compound & space group & system & theory & remark & result \\
\hline
amorphous In-Ga oxide (In:Ga = 2:1) & - & O atom (neighbours In at 2.05 Å (which has 6 O), In at 2.12 Å (6 O), In at 2.17 Å (6 O), In at 2.65 Å (5 O); 2.75 Å from the defect) at an O vacancy (charge 0; the missing O was bonded to 2 In and 1 Ga; nearest metals In at 1.6 Å, Ga at 1.7 Å, In at 2.6 Å, In at 3.3 Å and In at 3.6 Å) & r2SCAN ΔSCF & not checked against measurements; a learned potential made the glass & O 1s chemical shift in binding energy, referenced to the average of all O sites in the defect-free film -0.23 eV \\
bixbyite indium oxide & Ia$\bar{3}$ & V$_{\mathrm{In}}$-Ga$_{\mathrm{In}}$ associate, charge -1, on the In site with 6 O at 2.13 to 2.23 Å, atom: O with 1 O at 1.50 Å and 2 In at 2.26 to 2.29 Å, 1.9 Å from the defect & r2SCAN ΔSCF & such values missed their lab check & ΔBE(O 1s) vs. defect-free bulk 1.06 eV; initial-state term of ΔE$_B$(O 1s) (defective minus perfect crystal) 0.86 eV; final-state term of the O 1s CLS (referenced to the defect-free bulk) 0.20 eV \\